DFT results

| Crystal | Case | Method | Remark | E(+1/0) − EV in terms of the 4H-SiC valence band edge [eV] | E(0/-1) − EV in terms of the 4H-SiC valence band edge [eV] |
|---|---|---|---|---|---|
| regular C-C bond with an added N atom near the SiO₂/polar-face 4H-SiC interface (model 4) | 1.1 Å into the 4H-SiC from interface 1, the Si face, (0001), of 4H-SiC against SiO2 | HSE | one site in one model; the passivant doesn't stay bonded at the defect; the defect moves or rebonds away from this site; includes a wider rearrangement of the stack; this method missed its lab check | 1.54 | 2.72 |